According to DFT (r2SCAN), CsCuZrSe3 (Cmcm) (temperature: 300, doping: 20) has a Fermi surface complexity factor at room temperature for a hole concentration of 10²⁰ cm⁻³ of 1.9, a (S²σ)_max for hole doping (CRTA, τ = 10 fs, T = 300 K) of 6.7 μW/(cm K²), a maximum p-type power factor along the best axis at room temperature (τ = 10 fs) of 14.5 μW/(cm K²) and a p-type PF_best/PF_worst at room temperature and the optimal doping for the best axis of 224.0.